DFT results

When L21 Co2FeAl is calculated with EAM (force field), the average volume per atom is 12.2 A^3/atom.
In experiments on ZnS (zincblende, F-43m), the band gap is 3.8 eV (direct). We ran r²SCAN on 10H-ZnS (P63mc) (started as P63mc) and found that its theoretical band gap is 2.73 eV.
When Sn2NP (R-3m, no. 166) is calculated with PBE, the average volume per atom is 17.9 A^3/atom.
We ran GW (G0W0@PBE) on KNaLi2Se2 (P4mm) (+2% biaxial strain in the (001) plane) and found that its theoretical direct band gap is 3.630 eV.
When AuGaPAs (Pm) is calculated with PBE, the ρ is 6.867 g/cm3, the mean nearest-neighbour distance is 2.399 angstrom, the lattice parameter a is 6.010 angstrom, the b-axis lattice constant is 3.891 angstrom, the c-axis length is 11.56 angstrom and the lattice parameter β (conventional cell) is 90.35 deg.
When PdIrGeSi (Pmn21) is calculated with PBEsol (remark: doubtful: it includes the strain energy of another functional's geometry), the ΔEf is -0.57 eV/atom.
When double perovskite cesium silver antimony chloride (ε_[001] = -3%, uniaxial) is calculated with PBE, the ρ is 3.709 g/cm3, the mean nearest-neighbour distance is 2.878 angstrom, the shortest Sb–neighbor distance in the first coordination shell is 2.657 angstrom, the distance from Sb to its farthest first-shell neighbor is 2.678 angstrom and the avg. transverse strain εT is 1.221 %.
When In2AlBi3 (P3m1, no. 156) (cell parameters taken from In2AlSb3) is calculated with r²SCAN, the K0 is 57 GPa.
When Ba3ZrHf2O9 (P-3m1, no. 164) is calculated with MACE-MPA-0 (machine-learned potential), the average volume per atom is 15.1 A^3/atom.
We ran PBE on Al6P5As (R3) and found that its average electron effective mass is 0.33 m_e.
When SnSi6C7 (R3m) is calculated with GFN1-xTB (tight binding), the average electron effective mass is 0.75 m_e.
When InAlP2 (R3m, no. 160) is calculated with r2SCAN+rVV10, the average volume per atom is 22.9 A^3/atom.
We ran r²SCAN on delafossite CuRhO2 (R-3m, no. 166) (ε_[1-100] = +0.8%, uniaxial) (remark: doubtful) and found that its hole conductivity effective mass (directional harmonic mean) is 2.063 m_e.
When PtPdSe4 (P21/c, no. 14) (ε_[001] = +1.6%, uniaxial) is calculated with PBEsol, the lattice parameter a is 7.456 angstrom, the b-axis lattice constant is 5.765 angstrom, the c-axis length is 5.958 angstrom, the ρ is 8.006 g/cm3, the mean nearest-neighbour distance is 2.430 angstrom and the shortest Se–neighbor distance in the first coordination shell is 2.401 angstrom.
We ran r²SCAN on MgVAsO6 (Cm, no. 8) (ε_[001] = +1.5%, uniaxial) and found that its lattice parameter a is 9.484 angstrom, its b-axis lattice constant is 3.582 angstrom, its c-axis length is 6.677 angstrom, its ρ is 3.705 g/cm3, its mean nearest-neighbour distance is 1.735 angstrom and its shortest As–neighbor distance in the first coordination shell is 1.652 angstrom.
We ran PET-MAD-S 1.6 (machine-learned potential) on Li3Al2 (R-3m) (+3% biaxial strain in the (0001) plane, other dimensions held) and found that its strain energy Es is 10.97 meV/atom and its mean in-plane normal stress in the tension-positive convention is 3.365 GPa.